Compound, Space group, Functional, Result
half-Heusler titanium nickel stannide, "F-43m, cubic", r²SCAN with spin-orbit coupling, "spin-orbit split-off energy ΔSO (r2SCAN) 0.027 eV; spin splitting at the top of the valence band with the r2SCAN meta-GGA 0.000 meV; CB-edge spin splitting Δc from r2SCAN 4 meV; αR (CBM, r2SCAN) 0.17 eV Å; single-axis share of the spin texture at the conduction band minimum in r²SCAN 50 %"
half-Heusler BiMgLi, -, r²SCAN with spin-orbit coupling, "spin-orbit split-off energy ΔSO (r2SCAN) 2.081 eV; spin splitting at the top of the valence band with the r2SCAN meta-GGA 0.000 meV; CB-edge spin splitting Δc from r2SCAN 0.000 meV; αR (CBM, r2SCAN) 0.00 eV Å; r2SCAN VBM valley splitting 0.000 meV"
half-Heusler TiPdSn, F-43m, r²SCAN with spin-orbit coupling, "spin-orbit split-off energy ΔSO (r2SCAN) 0.097 eV; spin splitting at the top of the valence band with the r2SCAN meta-GGA 0.000 meV; CB-edge spin splitting Δc from r2SCAN 6 meV; αR (CBM, r2SCAN) 0.19 eV Å; single-axis share of the spin texture at the conduction band minimum in r²SCAN 50 %"
ZrRhBi, F-43m, r²SCAN with spin-orbit coupling, "spin-orbit split-off energy ΔSO (r2SCAN) 0.315 eV; spin splitting at the top of the valence band with the r2SCAN meta-GGA 0.000 meV; CB-edge spin splitting Δc from r2SCAN 43 meV; αR (CBM, r2SCAN) 0.37 eV Å; single-axis share of the spin texture at the conduction band minimum in r²SCAN 50 %"